crystal  symmetry  theory  result
Ga5As3Te3  Pc  HSE06 with spin-orbit coupling  E_g^dir − E_g (HSE06+SOC) 0.00 eV
GaC3NH12  R3m  HSE06 with spin-orbit coupling  E_g^dir − E_g (HSE06+SOC) 0.09 eV; overall single-axis fraction of the VBM spin texture (HSE06) 40 %; valley splitting at the valence band maximum (HSE06) 0.000 meV; proportion of Rashba-type spin texture at the CB edge calculated with HSE06 0.00 %; HSE06 Rashba fraction of the VBM spin texture 85 %